KRhF6 (R-3), at 10 GPa; PBEsol+DMFT; maximum dynamically screened moment of a d shell in the paramagnetic state 1.654 Bohr magnetons; largest instantaneous d-shell magnetic moment 2.020 Bohr magnetons
CdCo2P2 (I4/mmm), +1.5% biaxial strain in the (100) plane; PBEsol+DMFT; maximum dynamically screened moment of a d shell in the paramagnetic state 0.198 Bohr magnetons; largest instantaneous d-shell magnetic moment 1.366 Bohr magnetons; m*/m_band 1.377